[LDA] LaPdGaAl2 in Imm2, #44: density of electronic states g(E) within roughly 0.2 eV on either side of the Fermi level = 0.493 states/eV per atom
[HSE06] Mg3Cd3Se2Te4 in P3m1, +1% biaxial strain in the (0001) plane, other dimensions held: theoretical Eg^dir = 1.736 eV
[SevenNet-l3i5 (machine-learned potential)] fluorite-type platinum dialuminide in Fm-3m, #225, -2.4% uniaxial strain along [111]: energy relative to the unstrained structure = 1.837 meV per atom, σ_uniaxial (tensile > 0) = -1.467 GPa
[HSE06] Al2TaAsO8 in Cmmm, #65: B0 = 239 GPa